DFT results

r²SCAN run on Ti₅Ta₂Nb (space group Fmm2, #42) finished: average Ti Bader charge = 0.72 e, average Ta Bader charge = -1.38 e, average Nb Bader charge = -0.85 e
r2SCAN+U run on Ca₂CoNbO₆ (space group P2₁/c, #14) finished: stiffness coefficient c11 = 318 GPa, stiffness coefficient c12 = 149 GPa, stiffness coefficient c13 = 112 GPa, stiffness coefficient c22 = 315 GPa, stiffness coefficient c23 = 106 GPa, stiffness coefficient c33 = 365 GPa
r²SCAN run on Gd₂O₂(CO₃) (space group Ama2, #40) finished: number of electrons in occupied 2p states per O atom = 4.8, centre of gravity of the occupied O 2p states with respect to the top of the valence band = -2.42 eV
r2SCAN+rVV10 run on Ta₂MoSe₄S₂ (space group P3m1, #156) finished: magnetization = 0.095 T, spin polarization of the density of states at the Fermi level = -23 %
r2SCAN+U run on Ca₂HfMoO₆ (space group P2₁/c, #14) finished: stiffness coefficient c46 = -0.5 GPa
r²SCAN run on Ba₂PbWO₆ (space group C2/m, #12) finished: E_f = -2.55 eV/atom
r²SCAN run on LuPdGa (space group Pnma) finished: average Lu Bader charge = 1.65 e, average Pd Bader charge = -1.40 e, average Ga Bader charge = -0.25 e
HSE run on InNbO₄ (space group Pnc2, #30) finished: computed direct gap Eg^dir = 4.94 eV, computed band-gap energy (incl. SOC) = 4.86 eV
r²SCAN run on La7Pt2Ge2 (space group Imm2) finished: total spin moment (SOC included) = 2.76 μB per formula unit
r2SCAN+rVV10 run on Zr₂TeSe₂ (space group Immm, #71) finished: mean Bader atomic volume of zirconium = 14.6 Å3, mean Bader atomic volume of tellurium = 36.5 Å3, mean Bader atomic volume of selenium = 29.2 Å3
r²SCAN run on CrNiRuAl (space group F4̄3m, #216) finished: free-carrier plasma energy without interband screening = 2.10 eV, lowest plasmon energy = 17.74 eV, fraction of incident sunlight absorbed by an opaque specimen = 44 %, VLT (10 nm film) = 19 %, interband ε2 averaged over 800–2500 nm = 35
r²SCAN run on La₅Rh₁₅B₄ (space group P4/mmm, #123) finished: density of electronic states at εF = 0.76 per eV per atom
r2SCAN shifted to the HSE06 gap run on Li₃Cu₂F₇ (space group Cmc2₁, #36) finished: direct-transition absorption onset at α = 1 × 10⁴ cm⁻¹ = 4.61 eV, computed absorption onset energy minus bandgap = 0.00 eV, direct-transition absorption onset at α = 10 × 10⁴ cm⁻¹ = 4.63 eV, optical absorption coefficient for vertical transitions at a wavelength of 589 nm = 0.00 per μm, photovoltaic efficiency limit of a 0.5 μm film from direct optical transitions = 0.0 %
r2SCAN+rVV10 shifted to the HSE06 gap run on C₅H₃CdN₅O₂ (space group P2₁/c, #14) finished: n(589 nm) at 12° from c = 1.67, index of refraction at 589 nm along a principal axis tilted 21° from a = 1.95, index of refraction along b at a wavelength of 589 nm = 1.98
r²SCAN run on Zr₂V₂Rh (space group I4/mmm, #139) finished: ρ × λ (worst axis) = 27.8 ×10⁻¹⁶ Ω m²
r²SCAN run on Na2BCl5 (space group Cm) finished: r2SCAN Eg w/o SOC = 4.65 eV